DFT results

## orthorhombic KS3Tl (Cmc2_1), +1.12% shear strain between [001] and [010]
r2SCAN meta-GGA results
energy difference ΔE with respect to the unstrained lattice: 0.089 meV/atom
stress in shear: 0.095 GPa

## tetragonal B2NP (P-4m2), -3% biaxial strain in the (110) plane
GGA-PBEsol results
lowest Γ-point phonon frequency excluding acoustic modes (imaginary reported as negative): 252.4 1/cm

## CaBi2S3O (Cm)
r2SCAN meta-GGA results
calculated electronic band gap: 1.4 eV

## monoclinic Ba2LaO6Zr (C2/m)
HSE06 hybrid DFT results
near-Fermi-level density of states (DOS, window half-width ≈ 0.2 eV): 0.849 states/eV per atom

## monoclinic Al5Cu2 (C2/m)
HSE06 hybrid DFT results
average volume per atom: 15 Å^3/atom

## ZrNb4 (R-3m)
HSE12 results
average volume per atom: 19 Å^3/atom

## In4AlGaP2As4 (Cm)
PBE0 results
remark: doubtful: the k-mesh, or the interpolation on it, may be too coarse
calculated lowest direct band-gap energy E_dir: 1.544 eV

## HfTa3N4 (Pmmm)
GGA-PBEsol results
average volume per atom: 11 Å^3/atom

## tetragonal AgAlHg2Te4 (I-42m)
DFT-LDA results
remark: doubtful: the gap is so narrow that the bands may be crossed or inverted
calculated lowest direct band-gap energy E_dir: 0.082 eV

## triclinic GaSScSe2TeZn (P1)
HSE06 hybrid DFT results
calculated electronic band gap: 2.5 eV

## orthorhombic BPd2 (Pnnm), -1.2% biaxial strain in the (100) plane
DFT-LDA results
calculated electronic band gap: 0.0 eV

## tetragonal AuCa4Cu (I422), +1% biaxial strain in the (001) plane
r2SCAN meta-GGA results
near-Fermi-level density of states (DOS, window half-width ≈ 0.2 eV): 0.688 states/eV per atom
energy difference ΔE with respect to the unstrained lattice: 1.323 meV/atom
average in-plane stress (σxx + σyy)/2 (tensile > 0): 0.688 GPa

## monoclinic In5O9Y (Cm)
SevenNet-0+D3(BJ) (machine-learned potential) results
maximum zone-centre vibrational frequency of the computational cell: 602.4 1/cm

## Ag2HfBr6 (P-31m)
vdW-DF2 results
remark: doubtful
reciprocal of the direction-averaged inverse hole effective mass: 1.419 m0

## tetragonal AgCuGa4 (P4/mmm)
MACE-MPA-0 (machine-learned potential) results
C44: 21.15 GPa
isotropic Poisson ratio (VRH): 0.382
polycrystalline longitudinal sound velocity: 3.476 km s⁻¹
transverse sound velocity vt of the polycrystalline aggregate: 1.518 km s⁻¹
elastic Debye temperature θD: 193.4 K

## orthorhombic As3In4N (Amm2), -2.25% biaxial strain in the (001) plane
HSEsol results
remark: without LO-TO splitting
highest-frequency Γ mode without LO–TO splitting: 466 1/cm